Computed values

CoPtAl2 in #123 / MS1 / cell volume per atom 13 Å³ per atom
Hf2Nb2SeS3Te4 in P1 / HSE06+D3(BJ) / calculated electronic band gap 0.0 eV
Ca3Zn8In3 in #12 / MVS / N(E) within ~0.4 eV of E_F 0.352 states/eV per atom
Ga3AlPN2As in #6 / r2SCAN / Hill shear modulus 69.54 GPa / VRH-averaged elastic modulus E 175.3 GPa / mixing energy relative to Ga3AlP3As and Ga3AlN3As in the Pm structure 23.15 meV per atom / Voigt-Reuss-Hill Poisson ratio ν_VRH 0.260 / H_V (empirical estimate) 10.50 GPa / longitudinal sound velocity v_l (polycrystalline) 6.620 km/s
LaCo2Pt2Si in Cmmm / PBEsol / magnetic moment 0.3 μB/atom
benitoite-type BaSi4O9 / r²SCAN+D3(BJ)-ATM / heat of formation -3.1 eV per atom
YHfNi2Al4 in Amm2, (010) surface, 10.1 Å film / r2SCAN / work function φ 4.2 eV
rhombohedral Ni3C, F(C) defect, 1 of 8 replaced / r²SCAN+rVV10 (remark: doubtful: the average over energy may be far from the value at the Fermi level itself, and can even change the other way) / N(E) within ~0.4 eV of E_F 0.649 states/eV per atom
MoIr2Co in I4/mmm / r²SCAN+rVV10 / magnetic moment 0.5 μB/atom
TiPt, (110) film, film thickness ~8 Å / HISS / work function φ 4.4 eV
Ti3Pt2PdZn2Al in Amm2, (010) surface, 12.8 Å film / r²SCAN+SOC (remark: doubtful: it includes the strain energy of another functional's geometry) / E_surf 2.3 J/m2
TiNb4 in #12 / PBEsol / lowest optical phonon frequency at Γ (imaginary shown as negative) 92.28 1/cm
Ag7Sn in #225, Vac(Sn)^{×} defect, supercell size: 32 atoms, chemical potential limit: Sn-rich / PBEsol / formation energy 1.4 eV
AlB2-type TiB2, Nb(Ti) defect, 4.17% Nb doping / r2SCAN / lattice constant a 3.029 angstrom / length of lattice vector c 3.225 angstrom / average distance from the dopant site to its 12 nearest neighbors 2.402 angstrom / lattice volume change on a per-atom basis 0.355 %
FeSi-type RuSi in P213, Te substituting for Ru, 1 in 16 / MACE-MPA-0 (machine-learned potential) / substitution energy 4.6 eV
BaRh2B2 in #139, B(i)^{×} defect, 25 atoms per supercell / mBEEF / N(E) within ~0.4 eV of E_F 0.323 states/eV per atom
La2CoPtGe4 in #38 / SevenNet-0 (machine-learned potential) / lowest optical phonon frequency at Γ (imaginary shown as negative) 44.83 1/cm
L12 NbRu3 in Pm-3m, Al substituting for Nb, 1 in 8 / SevenNet-l3i5 (machine-learned potential) / substitution energy -0.4 eV
B2PAs in #122, (110) slab, thickness t = 11.5 Å / HISS / E_vac − E_VBM 6.2 eV
ZnSn4 in #68, (001) slab, thickness t = 9.8 Å / PET-OMat-S (machine-learned potential) / E_surf 0.3 J/m2
LaRuPdSi2 in #119, (100) slab, thickness t = 10.3 Å / vdW-DF2 (remark: doubtful: it includes the strain energy of another functional's geometry) / E_surf 1.2 J/m2
Na3InP2O8 in #12, Ge(P) defect, 1 of 8 replaced / PBEsol / total spin moment m_s of the cell 1 μ_B / highest spin magnetic moment among all atomic sites 0.431 μ_B
CaOCl, neutral O vacancy in a sheet, 24-atom cell / HSE06 / E_vac − E_VBM 8.5 eV
antifluorite K2Po / r2SCAN / cell volume per atom 49 Å³ per atom